Cu4 Mn1 Sn1 in F-43m, no. 216 by r²SCAN => G 63 GPa, modulus of elasticity 163 GPa